orthorhombic CaAl2ThO6 (space group Pmn21), gap: HSE06, wavelength: 193, thickness: 500 by r2SCAN with independent particles and HSE06's gap, at 193 nm → real part of the refractive index at 193 nm (provided the direct gap exceeds the photon energy) 2.35, optical birefringence at λ = 193 nm (provided ħω is below the direct bandgap) 0.009